PET-OMat-S (machine-learned potential) run on ScMoFe4 in F-43m finished: shear modulus (Hill average) = 61.24 GPa, Young's modulus (Hill average) = 155.3 GPa, elastic constant C11 = 176.1 GPa, elastic constant C12 = 79.25 GPa, elastic constant C44 = 71.64 GPa, Poisson's ratio (Hill average) = 0.268
SCAN+rVV10 run on Sr2In2O5 in P4/mmm, no. 123 finished: formation energy = -2.34 eV per atom